Simulation summary

Sn₅Cd₄GeO₁₆ (space group P1̄), neutral vacant oxygen site (site 5 of 8), 26-atom host supercell, chemical potentials taken from the elemental phases
functional: DFT-LDA
remark: doubtful: it includes the strain energy of another functional's geometry
E_f: 3.16 eV

WZn6 (space group Fm-3m), neutral Zn-on-W antisite, 28-atom cell, Zn-rich
functional: DFT-LDA
E_f: 1.24 eV

AlRh₃Ca₂Si₄ (space group P4̄m2), neutral vacant silicon site (site 1 of 3), 30-atom host supercell, chemical potentials taken from the elemental phases
functional: GGA-PBEsol
E_f: 1.75 eV

Cu2MoO5 (space group C2/m), neutral O vacancy (4-fold site), 32-atom cell, from the pure elements
functional: r2SCAN+rVV10
remark: doubtful: it includes the strain energy of another functional's geometry
E_f: 2.40 eV